Q: What does r2SCAN meta-GGA give for zirconium cobalt iridium antimonide (Zr2CoIrSb2) (space group Pm)?
A: The electron DOS effective mass is 2.7 m₀, the N_c at 300 K is 1.1e+20 cm⁻³, the energy offset of the second conduction band from the first is 0.23 eV, the valence-band hole effective mass is 1.0 m₀, the hole density-of-states effective mass is 1.8 m₀ and the N_v at 300 K is 5.8e+19 cm⁻³.

Task: estimate the HSE06 hybrid DFT result for rubidium magnesium titanium bromide (RbMgTiBr6) (space group C2/c).
Answer: calculated E_g 2.6 eV

Task: estimate the r2SCAN meta-GGA result for Sr6ZnIn5 (space group Cmmm).
Answer: bulk elastic modulus 30 GPa

Q: What does HSE06 hybrid DFT give for nickel cobalt sulfide (NiCoS4) (space group P21/c)?
A: The calculated energy gap for one spin direction is 2.45 eV.

Task: estimate the r2SCAN+rVV10 result for cesium thallium bromide (CsTlBr4) (space group P212121).
Answer: avg. Bader charge (Cs) 0.86 e, avg. Bader charge (Tl) 1.07 e and avg. Bader charge (Br) -0.48 e

Q: What does r2SCAN meta-GGA give for intermetallic SrPt2In3 (space group Cmcm)?
A: The lightness in the CIE L*a*b* color space is 79, the redness (a*) is -1, the CIELAB yellow-blue coordinate b* is 2 and the colour coordinate C* (CIELAB) is 2.

Task: estimate the HSE06 hybrid DFT result for intermetallic YPd2Bi (space group Pmmn).
Answer: calculated fundamental gap including spin–orbit effects 0.00 eV

Task: estimate the r2SCAN meta-GGA result for WCrAl (space group P3m1).
Answer: solar absorptance of an opaque sample 42 %, luminous transmittance T_lum for a 10 nm thin film 13 %, width of the energy range where the principal components of Re ε differ in sign 0.00 eV and avg. Im ε_inter for λ from 800 to 2500 nm 29

Task: estimate the r2SCAN shifted to the HSE06 gap result for barium ruthenium oxide (Ba5Ru3O12) (space group Pnma).
Answer: long-wavelength index of refraction 2.26, high-frequency dielectric constant 5.12, optical constant n at 589 nm 2.43, optical birefringence (λ → ∞) 0.249, Δn(589 nm) 0.387 and photon energy at which the direct absorption coefficient reaches 1 μm⁻¹ 1.96 eV

Task: estimate the r2SCAN meta-GGA result for intermetallic Ru5Pt (space group Amm2).
Answer: ρλ product along the least favorable axis 12.5 ×10⁻¹⁶ Ω m²

Q: What does r2SCAN meta-GGA give for potassium uranium technetium oxide (K2UTcO6) (space group Fm-3m)?
A: The volume is 14 Å^3/atom.

Q: What does r2SCAN meta-GGA give for intermetallic CaAuAl6 (space group P4/mmm)?
A: The Au 5d electron count per atom (filled states) is 9.5, the gold 5d band centre (filled states only, Fermi level at zero) is -6.54 eV, the Al 3p electron count per atom (filled states) is 2.4 and the aluminum 3p band centre (filled states only, Fermi level at zero) is -3.47 eV.